DFT results

At the HSE06 at r²SCAN's lattice level, the C_{Si}–Al_{Si} complex in β-N4Si3 (charge -1, Cs symmetry) shows a shortest C–N bond length at the defect of 1.453 angstrom.